Pb(001) on YF3(111) (β-YF3 structure); r2SCAN+rVV10 with HSE06 band edges; n-type SBH: 4.08 eV
film of Rh2P(110) (Fm-3m) on InS(100) (Pnnm); r2SCAN+rVV10 with HSE06 band edges (remark: this method failed a lab check: a barrier's change between two metals on one substrate); n-type SBH: 0.45 eV; p-type SBH: 1.44 eV
Pm-3m ScPt3(111) on Pnma SrCaSi(001); r2SCAN+rVV10 with HSE06 band edges (remark: this method failed a lab check: a barrier's change between two metals on one substrate); n-type SBH: 0.42 eV; p-type SBH: 0.42 eV
film of WSi2(110) (I4/mmm) on K2HgO2(001) (I4/mmm); r2SCAN+rVV10 with HSE06 band edges (remark: this method failed a lab check: a barrier's change between two metals on one substrate); n-type SBH: 2.32 eV; p-type SBH: 0.96 eV
ScNi2/Ga2AsP(001) metal-semiconductor junction; r2SCAN with HSE06 band edges (remark: this method failed its lab check); n-type SBH: 0.86 eV; p-type SBH: 0.95 eV
TiAl2 on diamond(110); r2SCAN with HSE06 band edges (remark: this method failed its lab check); n-type SBH: 4.23 eV; p-type SBH: 1.07 eV
YB2 on c-BN(001); r2SCAN with HSE06 band edges (remark: this method failed its lab check); n-type SBH: 3.07 eV; p-type SBH: 2.72 eV
film of PdCoO2(01-12) (R-3m) on BaPbO3(100) (Imma); r2SCAN+rVV10 with HSE06 band edges (remark: this method failed a lab check: a barrier's change between two metals on one substrate); n-type SBH: -0.79 eV; p-type SBH: 1.30 eV